Within r²SCAN ΔSCF on HSE06 geometries, a Si atom (bonded to 1 H at 1.45 Å and 3 O at 1.62 to 1.64 Å; 3.5 Å into the amorphous SiO2 from the interface) in a stack of SiO2 on Si(110) (model 2) (remark: atoms' shifts narrowly missed their lab check; one small model of the interface; the frozen core made Si's shifts 12% too large in test molecules; includes this model's interface dipole) is found to have a ΔEB(Si 2p) referenced to the average line position inside the silicon of 3.37 eV.